Simulation summary

compound  space group  functional  volume [Å³/atom]
Fe3Cr3O8  R-3m  DFT (r2SCAN)  10.4